Simulation summary

Formula, Symmetry, Functional, Result
tetragonal Na2KAt3, I4/mmm, r2SCAN+SOC, valence-band spin splitting Δv 0.00 meV; valence-band linear Rashba/Dresselhaus spin-splitting coefficient 0.00 eV Å; conduction-band spin splitting 0.00 meV; conduction-band spin-splitting constant α 0.00 eV Å
monoclinic Co2MgLa8, C2/m, r²SCAN, occupation n_5d per La atom 2.4; occupied La 5d band center relative to the Fermi level -1.27 eV; occupation n_4f per La atom 0.1; occupied La 4f band center relative to the Fermi level -1.12 eV; occupation n_3d per Co atom 7.9; occupied Co 3d band center relative to the Fermi level -1.76 eV
cubic ZnRu2W, Fm-3m, r²SCAN, shear modulus of elasticity 128 GPa; modulus of elasticity 334 GPa; Poisson's ratio 0.30; D_calc 13.4 g/cc; bulk modulus B 282 GPa; elastic anisotropy index Aᵁ 0.11
orthorhombic PdW3Ta4, Pmmm, r²SCAN, electronic density of states at the Fermi level N(EF) 0.76 per eV per atom